Calculated properties

compound & space group & functional & magnetic moment [μB/atom] \\
\hline
Na$_4$Al$_3$Ge$_3$O$_{12}$Br & P$\bar{4}$3n, no. 218 & r2SCAN & 0.00 \\
PdAu$_2$SiSe$_4$ & Ibam, no. 72 & r2SCAN+rVV10 & 0.00 \\
La(NH$_2$)I$_2$ & Cmcm, no. 63 & r2SCAN+D4 & 0.00 \\
Ga15P5Se11 & Cm & r2SCAN+rVV10 & 0.00 \\
Ba$_4$SrFeSb$_2$O$_{12}$ & I4/mmm, no. 139 & r2SCAN+U & 0.30 \\
Cu$_2$GeO$_3$ & Cmc2$_1$, no. 36 & PBEsol & 0.00 \\
Ge$_2$Si$_5$As$_5$ & P2/m, no. 10 & r2SCAN0 & 0.00 \\
Ti$_3$Mo$_4$C$_7$ & R3, no. 146 & r2SCAN & 0.00 \\